formula; system; functional; remark; result
α-cristobalite SiO2(101) surface with 4.9 single silanol groups per nm²; "C atom (in C3H9ClSbSeSi; bonded to 3 H and Si; one of 3 alike) of the adsorbed product of the step O-SbCl2* + Se(SiMe3)2 → O-SbCl(Se(SiMe3))* + SiMe3Cl (earlier: SbCl3 binds at O-H and loses Cl as HCl), areal coverage of 0.61 per square nanometer"; r2SCAN on r2SCAN+rVV10 geometries; "the product may have lower forms; less sure, as electrons probably drifted into a level that the hole pulls down"; "net Bader charge of the core-ionized carbon atom, core-hole charge included -1.41 e; increase in the adsorbate's Bader electron population with the core hole (an overestimate of the charge transfer) 0.09"
hydroxylated α-Al2O3(0001), with 15.3 bridging OH per nm²; "C atom (in a molecule with no bond to the surface; bonded to H and 2 N; C-N 1.33 to 1.34 Å) of intact adsorbed 1,2,4-triazole, coverage 0.73 per nm²"; r2SCAN on r2SCAN+rVV10 geometries; -; "ground-state q_Bader(C) 1.08 e; net Bader charge of the core-ionized carbon atom, core-hole charge included -0.20 e; increase in the adsorbate's Bader electron population with the core hole (an overestimate of the charge transfer) 0.08"